Computed values

Ge1 Sc2 Te1 (P63/mmc, hexagonal) was studied in PET-OMat-S (machine-learned potential), where its volume equals 23.5 Å³ per atom.

Within r²SCAN+rVV10, yttrium chromium fluoride (YCrF6) (R-3, rhombohedral) (-1.5% biaxial strain in the (0001) plane) is found to have a largest spin moment on one atom of 2.547 μB, an energy relative to the unstrained cell of -5.749 meV/atom and a mean in-plane stress, positive in tension of 1.096 GPa.

Within LDA, NaInBr4 (I-4) is found to have an electron effective mass of 0.50 electron masses.

Within HSE06, palladium silicide (Pd2Si3) (P63/mmc, hexagonal) (+2.4% uniaxial strain along [0001], other dimensions held) is found to have a density of states within about 0.2 eV of the Fermi level of 0.230 states/eV per atom.

Ba4YLu3O10 (C2) was studied in PBEsol, where its bulk modulus equals 95 GPa.

Cd3 Mg2 S1 Te4 (R3m, rhombohedral) was studied in DSH, where its theoretical band gap equals 2.19 eV.

Within PBEsol, intermetallic W2Ga (I4/mcm, tetragonal) is found to have a density of 16.07 g/cm³, a mean distance to the nearest neighbour of 2.562 Å, a lattice constant a of 6.049 Å, a lattice constant c of 4.942 Å and a mean distance from the Ga site to its 10 nearest neighbours of 2.580 Å.

intermetallic Ti5Ag3 (P-4m2, tetragonal) was studied in PET-OMat-S (machine-learned potential), where its lowest optical phonon at the zone centre (negative if imaginary) equals 98.69 cm⁻¹.

Within SCAN+rVV10, barium iridium zinc oxide (Ba2IrZnO6) (Fm-3m, cubic) (+2% biaxial strain in the (001) plane) (remark: not the ground state) is found to have a magnetic moment of 0.30 μB per atom.

Within PBEsol, intermetallic Sc6OsRu3Au2 (I4mm, tetragonal) is found to have a bulk modulus of 147 GPa.

Within AM05, Br4 I2 In1 Mg1 Tl1 (C2, monoclinic) is found to have a theoretical band gap of 2.17 eV.

Sr2LaSi6 (P6/mmm) was studied in r2SCAN, where its formation energy equals -0.46 eV per atom.